DFT results

When V2Rh2GaAl [P-6m2] is calculated with r²SCAN, the ΔE_f is -0.6 eV/atom. When orthorhombic intermetallic Pt2NiCu9 [Cmmm] is calculated with WC, the electronic DOS in a window of about ±0.4 eV centered on the Fermi energy is 0.581 states/eV per atom. When an isolated sheet of Sn2SeTe (biaxially strained in plane by +1.2%) is calculated with HSE12, the calculated minimum direct band gap is 1.112 eV. We ran r²SCAN+rVV10 on TiRh2Al5 [Cm] (on the lattice of TiNi2Al5) and found that its electronic DOS in a window of about ±0.2 eV centered on the Fermi energy is 0.487 states/eV per atom. When trigonal Zr2VS4Se2 [P3m1] (at a pressure of 4 GPa) is calculated with rev-vdW-DF2, the magnetic moment is 0.1 μB/atom. When trigonal MgCd5Se2Te4 [P3m1] is calculated with r²SCAN, the lowest q = 0 optical phonon frequency ν_opt (minus sign if imaginary) is 18.91 1/cm. When tetragonal intermetallic TaW7 [P4/mmm] is calculated with GGA-PBEsol, the electronic DOS in a window of about ±0.2 eV centered on the Fermi energy is 0.356 states/eV per atom. When HfAu2 [I4/mmm] is calculated with GGA-PBEsol, the ΔE_f is -0.6 eV/atom. We ran r²SCAN-L on trigonal sodium chromium disulfide [P-3m1] and found that its magnetic moment is 0.8 μB/atom. We ran GGA-PBEsol on PdAu [R-3m] and found that its cell volume per atom is 16 A^3/atom. When monoclinic Sn2H2Cl4 [P21/c] (+2% (001) biaxial strain) is calculated with r²SCAN+rVV10, the calculated band gap E_g is 3.7 eV. We ran HSE on Zr2VNiGe2 [P-4m2] and found that its magnetic moment is 0.4 μB/atom. We ran GGA-PBEsol on monoclinic intermetallic Rh3Co4Ag [Cm] and found that its ΔE_f is 0.2 eV/atom. When tetragonal molybdenum nickel silicide MoNi2Si2 [I4/mmm] is calculated with SevenNet-l3i5 (machine-learned potential), the ΔE_f is -0.3 eV/atom. We ran HSE on wurtzite beryllium oxide [P63mc] (uniaxially strained by -1.2% along [1-100]) and found that its mean lateral strain ε_lat is 0.236 %. When HgB2C8N8 [P-3m1] (at 1 GPa) is calculated with PET-MAD-S 1.6+D3(BJ) (machine-learned potential), the cell volume per atom is 16 A^3/atom. When tetragonal intermetallic Ta2CrZn [P4/mmm] is calculated with HSE, the lowest q = 0 optical phonon frequency ν_opt (minus sign if imaginary) is 96.72 1/cm. When Hg6SSe2Te3 [Pmm2] is calculated with Stillinger-Weber (force field), the cell volume per atom is 30 A^3/atom. When tetragonal CdZnGeSe4 [I-4] (-1.5% (001) biaxial strain) is calculated with GGA-PBEsol, the calculated minimum direct band gap is 0.814 eV. We ran r²SCAN on monoclinic silver hafnium fluoride Ag3HfF7 [Cm] (uniaxially strained by -2.4% along [100]) and found that its calculated minimum direct band gap is 1.955 eV. We ran r²SCAN+rVV10 on orthorhombic calcium manganese oxide Ca2MnO3 [Immm] and found that its largest on-site spin moment is 4.491 Bohr magnetons. When rhombohedral lithium indium bismuth chloride Li2InBiCl6 [R-3] is calculated with HSE, the density is 3.104 g/cc, the mean nearest-neighbor separation is 2.637 Å, the unit-cell parameter a is 6.655 Å, the lattice constant c is 23.03 Å and the average distance from the Li site to its 6 nearest neighbors is 2.617 Å. We ran r²SCAN+D3(BJ) on rhombohedral Te3As4 [R-3m] (uniaxially strained by +1.5% along [0001]) and found that its mean lateral strain ε_lat is -0.268 %. When trigonal ZrSnSe2Te2 [P-3m1] (at the lattice parameters of ZrPtSe2Te2) is calculated with DFT-LDA, the electronic DOS in a window of about ±0.2 eV centered on the Fermi energy is 0.236 states/eV per atom.